Calculated properties

Task: estimate the transition-state theory on r2SCAN+rVV10 (no better than guessing on published processes) result for the initial uptake of MoO2Cl2 after the inhibitor ethanol (100 Pa; a layer with a one-molecule gap in each cell wherever it stays) on bare Mo(110) vs. AlN(0001) with every outermost Al atom capped, NH2:NH3 = 3:1 (P_prec = 10 Pa) (remark: this method missed its lab check on sticking probabilities; first steps on ideal surfaces, not a film's selectivity; the limits are for a further step that takes 1 s or no time; this approach missed its lab check on selectivity; uptake on AlN is rough; uptake on Mo(110) is rough).
Answer: lower limit of log10 of the uptake rate on Mo(110) over that on AlN (250 °C) 2.1, lower limit of log10 of the uptake rate on Mo(110) over that on AlN (400 °C) 2.9, lower limit of log10 of the uptake rate on Mo(110) over that on AlN (550 °C) 3.4, upper limit of log10 of the uptake rate on Mo(110) over that on AlN (250 °C) 5.4, upper limit of log10 of the uptake rate on Mo(110) over that on AlN (400 °C) 5.5 and upper limit of log10 of the uptake rate on Mo(110) over that on AlN (550 °C) 5.5